Simulation summary

Boltzmann equation in r2SCAN gives orthorhombic CrLiGeO4 (Imma) a relative coherence contribution to the lattice thermal conductivity at room temperature (BTE, r2SCAN) of 1.00 % and an average phonon linewidth-to-frequency ratio at room temperature from the Boltzmann transport equation with r2SCAN of 0.80 %.
r2SCAN+rVV10 gives InI7 (P-1) an average volume per atom of 41.1 A^3/atom.
r²SCAN gives trigonal ZnLiNaS2 (P3m1) an ε∞ (r2SCAN) of 4.37.
r²SCAN predicts that orthorhombic ZnTi3N (Cmcm) has a density of 5.48 g/cm³, a ΔE vs. competing phases of -25 meV atom⁻¹, a cohesive energy of 5.07 eV atom⁻¹ and an electronic density of states at the Fermi level N(EF) of 0.66 per eV per atom.
HSE predicts that orthorhombic bismuth selenochloride (BiSeCl) (Pnma) has a theoretical band gap of 2.53 eV.
r²SCAN predicts that LiFeP (P4/nmm) has an average volume per atom of 13.1 A^3/atom.
ensemble Monte Carlo (on r2SCAN's valleys corrected by HSE06) predicts that monoclinic MgCu2SiSeS3 (Cm) has a transient electron drift velocity averaged over the initial 50 nm at 100 kV/cm and 600 K of 1.04 10⁷ cm/s and an electron drift velocity vd (E = 100 kV/cm, T = 600 K) of 0.79 10⁷ cm/s.
HSEsol gives kesterite-type ZnCu2SiTe4 an E_form of -0.30 eV atom⁻¹.
r²SCAN predicts that hexagonal Ni2SbTe (P-6m2) has a shear elastic modulus of 47 GPa and a modulus of elasticity in tension of 124 GPa.
Boltzmann equation in r2SCAN+rVV10 predicts that monoclinic InCdAgPo3 (Cm) has a mean relative phonon linewidth at room temperature (dispersion-corrected r2SCAN) of 9.8 %.
HSE predicts that orthorhombic Sn2BiYO7 (Imma) has a theoretical lowest direct bandgap of 4.19 eV and a theoretical Eg^SOC of 3.68 eV.
r2SCAN's bands fitted to HSE06's (with spin-orbit coupling) predicts that orthorhombic SnCaBa (Pnma) (temperature: 900, bands: hse06, carriers: electrons, doping: 19) has a bandgap of the input band structure (HSE06 with SOC) of 0.54 eV.
HSE predicts that trigonal PbRbIO6 (P312) has a theoretical lowest direct bandgap of 3.27 eV, a theoretical Eg^SOC of 3.20 eV, a density of 5.28 g/cm³ and a ΔE vs. competing phases of 30 meV atom⁻¹.
r²SCAN gives monoclinic Pt2Y5O12 (C2/m) a theoretical band gap of 0.00 eV.
r²SCAN predicts that hexagonal SnNb (P6_3/mmc) has a theoretical band gap of 0.00 eV.
r²SCAN gives monoclinic PdCaSr (P2_1/c) a shear elastic modulus of 13 GPa and a modulus of elasticity in tension of 35 GPa.
r²SCAN predicts that CdZnGe2P4 (P21212) (temperature: 300) has a lattice thermal conductivity along the c axis at room temperature (BTE, r2SCAN) of 14.80 W/mK and a relative increase in r²SCAN κ_lat at room temperature on removing phonon-isotope scattering of 4.25 %.
r²SCAN predicts that the rhombohedral Al9Ni3Er(0001) surface (R32) (without spin polarization) has a surface energy per unit area of 1.59 J/m².
r²SCAN predicts that a (211) slab of orthorhombic calcium metatantalate (CaTa2O6) (Pbcn) has a surface energy per unit area of 1.10 J/m².
r²SCAN gives SrBi2O6 (P-31m) an E_form of -1.49 eV atom⁻¹.
Boltzmann equation in r2SCAN+rVV10, with Ge's mass set to 145 gives monoclinic Ge3Te4 (C2/m) (temperature: 300, mass of: Ge, mass: 145.0) (remark: without scattering by electrons; metallic, and in good metals electrons carry most of the heat; the lattice part leaves out scattering by electrons, so may be too high) a κL along b at room temperature (r2SCAN, phonon BTE, modified mass for one element) of 1.80 W/mK and a κL along c at room temperature (r2SCAN BTE, mass of one atomic species changed) of 1.16 W/mK.
r²SCAN predicts that MgScAlO4 (R3m) has an ε∞ (r2SCAN) of 3.41.
r²SCAN predicts that triclinic Zr3Y4O12 (P1) (temperature: 300) has a κ_lat along the highest-conductivity axis (T = 300 K, r²SCAN) of 3.68 W/mK, an average lattice thermal conductivity κL at room temperature without isotope scattering (Boltzmann transport equation, r2SCAN) of 3.21 W/mK, a 4-phonon to total scattering rate ratio for heat-carrying modes (phonon BTE, r2SCAN, 300 K) of 11.3 %, a mean free path above which phonons carry half of the heat at room temperature (Boltzmann transport, r²SCAN) of 30.7 nm, a BTE-calculated LTC along the a axis at room temperature using r2SCAN of 2.98 W/mK and a b-axis lattice thermal conductivity at room temperature from the Boltzmann transport equation with r2SCAN of 3.48 W/mK.
phonons alone in r2SCAN, at 300 K predicts that orthorhombic In4AgSr (Cmcm) has an electronic mean free path ℓ at room temperature calculated with r²SCAN of 7.6 nm.